Simulation summary

formula; symmetry; theory; result
CuSnAgIn; Pmm2; DFT-LDA; density of states within about 0.2 eV of the Fermi level 0.350 states/eV per atom
CaAg2S2; P-3m1; evGW@r²SCAN; theoretical band gap 2.13 eV
Fe7AlN2; P4/mmm; HSE; theoretical band gap 0.00 eV
Mg2ZrRh4Ge; P4/mmm; SOGGA; volume 14.7 Å³ per atom